DFT results

hexagonal phosphorus(V) fluoride (P6$_3$/mmc, #194), +4.5% shear strain between [1-100] and [0001] by r²SCAN+D3(BJ) → conduction-band effective mass 0.69 mₑ